bare Cu(111) versus amorphous TiO2 with 4.1 OH per nm², initial uptake of HfCl4 after the inhibitor butylphosphonic acid (100 Pa; a full layer wherever it stays), precursor at 10 Pa by transition-state theory on rev-vdW-DF2//r²SCAN+rVV10 (no better than guessing on published processes) (remark: this method missed its lab check on sticking probabilities; first steps on ideal surfaces, not a film's selectivity; one patch of a glass that a learned potential made; the limits are for a further step that takes 1 s or no time; this approach missed its lab check on selectivity; uptake on Cu(111) is rough; uptake on TiO2 may be too high) => lower limit of log10 of the uptake rate on Cu(111) over that on TiO2 (150 °C) -19.6, lower limit of log10 of the uptake rate on Cu(111) over that on TiO2 (250 °C) -19.0, upper limit of log10 of the uptake rate on Cu(111) over that on TiO2 (150 °C) -13.1, upper limit of log10 of the uptake rate on Cu(111) over that on TiO2 (250 °C) -11.2